First-principles data

Q: What does PET-OMAD-S (machine-learned potential) give for rhombohedral Cd5ZnSSe5 (space group R3) (ε_biax = +1% in the (0001) plane) (remark: without LO-TO splitting)?
A: The top zone-centre optical mode is 267 cm-1.

Task: estimate the r2SCAN+D3(BJ) result for W2AlC (space group P63/mmc).
Answer: density of states N(E) averaged over approximately E_F ± 0.2 eV 0.654 states/eV per atom

Task: estimate the DFT-r2SCAN result for cubic PtMn (space group Pm-3m) (keeping the NiMn lattice).
Answer: average nearest-neighbor distance ⟨d_NN⟩ 2.528 Å and mean distance d_avg of the 8 nearest atoms from the Pt site 2.528 Å

Task: estimate the DFT-PBEsol result for Sc2Zn4AlGa3 (space group C222).
Answer: volume per atom 16.6 Å^3/atom

Task: estimate the r2SCAN+SOC result for BaSrGa2Si2 (space group P4mm).
Answer: density of states N(E) averaged over approximately E_F ± 0.2 eV 0.344 states/eV per atom

Q: What does HISS give for KSr3Zn2 (space group P4mm)?
A: The calculated energy band gap is 0.00 eV.

Q: What does PET-MAD-S 1.6 (machine-learned potential) give for Pb6GeSn5 (space group P3m1)?
A: The heat of formation is 0.16 eV/atom.

Q: What does DFT-HSE06 give for NiAs-type IrSn (+1.5% (11-20) biaxial strain, out-of-plane dimension fixed)?
A: The lowest Γ-point phonon frequency excluding acoustic modes (imaginary reported as negative) is 97.79 cm-1.